At the PBEsol level, HfSnSiGeO8 (Imm2) shows an average electron effective mass of 0.31 mₑ.

According to PBEsol, Ge4SSeTe2 (Pm, No. 6) (remark: doubtful) has an average electron effective mass of 0.34 mₑ.

At the PBE level, InAl2P2As (Imm2, No. 44) shows an average electron effective mass of 0.34 mₑ.

According to PBEsol, GeSc2Se2Te2 (C2, No. 5) (C2 site ordering) (remark: doubtful: the gap is so narrow that the bands may be inverted) has an average electron effective mass of 0.48 mₑ.

At the PBE level, LiAuCl2 (P3m1, No. 156) shows an average electron effective mass of 0.36 mₑ.

According to PBE, Ge3N4 (I-43d) (-2.25% biaxial strain in the (110) plane, other dimensions held) has an average electron effective mass of 0.22 mₑ.

At the PBEsol level, Ga2AlN3 (P3m1, No. 156) (P = 3 GPa) shows an average electron effective mass of 0.23 mₑ.

According to PBEsol, PbF2 (Fm-3m) (+1.2% biaxial strain in the (001) plane) has an average electron effective mass of 0.70 mₑ.

At the r2SCAN level, Pb4SSe2Te (Pm, No. 6) shows an average electron effective mass of 0.37 mₑ.

At the r2SCAN level, Cu2AlGaO4 (P-3m1, No. 164) shows an average electron effective mass of 0.57 mₑ.

At the PBEsol level, PbSrPt2O6 (P-6m2, No. 187) shows an average electron effective mass of 0.72 mₑ.

According to PBEsol, monoclinic ZrO2 (-0.75% uniaxial strain parallel to [010]) has an average electron effective mass of 1.57 mₑ.

According to LDA, Mg3GaAlO6 (R3m, No. 160) has an average electron effective mass of 0.33 mₑ.

According to GFN1-xTB (tight binding), WMoS4 (R3m) (-2.4% biaxial strain in the (0001) plane) (remark: doubtful: it relaxed to a cell whose proportions differ from the given one's by over 8%) has an average electron effective mass of 1.09 mₑ.

At the PBEsol level, tetragonal LaVO4 (I41/amd) shows an average electron effective mass of 1.19 mₑ.

At the PBE level, MgSiAs2 (Pna21) shows an average electron effective mass of 0.39 mₑ.

According to PBE, Sc3Ga2N5 (C2/m) has an average electron effective mass of 0.49 mₑ.

According to PBE, Li8S3O (Pm-3m) (+2.25% biaxial strain in the (001) plane) has an average electron effective mass of 0.46 mₑ.

At the revPBE level, cubic RbPbI3 (Pm-3m) shows an average electron effective mass of 0.19 mₑ.

According to PBE, Zr3HfO8 (P-4m2, No. 115) (-2% biaxial strain parallel to (001)) has an average electron effective mass of 0.90 mₑ.

At the GLLB-SC level, Pb2STe (Pmm2, No. 25) (+3% biaxial strain in (100), no Poisson relaxation) shows an average electron effective mass of 0.21 mₑ.

According to r2SCAN, BaSrHf2O6 (Fm-3m, No. 225) has an average electron effective mass of 0.48 mₑ.

According to r2SCAN, ZrSi5N8 (R-3m, No. 166) has an average electron effective mass of 0.50 mₑ.

At the RPBE level, LiScHfZrO6 (I-4) (remark: doubtful) shows an average electron effective mass of 3.01 mₑ.

According to WC, PbZnSSe (Pmm2, No. 25) has an average electron effective mass of 0.32 mₑ.

According to WC, LaAl2ScO6 (P3m1, No. 156) has an average electron effective mass of 0.43 mₑ.

According to r2SCAN, MgZn4O5 (R3m, No. 160) has an average electron effective mass of 0.23 mₑ.

According to revPBE, Ga3AlO6 (Cm, No. 8) has an average electron effective mass of 0.27 mₑ.

According to PBE, SrMgF4 (Cmc21) has an average electron effective mass of 0.55 mₑ.

According to PBEsol, Cs2Pt3S2Se2 (Fmm2, No. 42) (+2% biaxial strain parallel to (001)) (remark: doubtful) has an average electron effective mass of 1.03 mₑ.

According to WC, Sc3InN4 (R-3m, No. 166) (+2.4% uniaxial strain parallel to [0001]) has an average electron effective mass of 0.40 mₑ.

At the rev-vdW-DF2 level, In2ClI (Amm2, No. 38) (-0.75% uniaxial strain parallel to [010]) shows an average electron effective mass of 0.26 mₑ.